DFT results

Within r²SCAN+rVV10, a surface Pt atom (bonded to 9 Pt, and to O of the adsorbate; 0.1 Å above the adsorbate-free surface's top heavy atom; one of 3 alike) beside the adsorbed product of the step MoO2Cl2 → MoOCl2* + O* on clean Pt(111) surface (adsorbed at an areal density of 0.94/nm²) (remark: the program warned about the relaxation's electronic state; the product may have lower forms) is found to have a length of the shortest platinum–platinum bond of 2.70 Å, a maximum bond distance r_max(Pt–Pt) of 2.99 Å and a length of the Pt-O bond to the adsorbed species of 2.03 Å.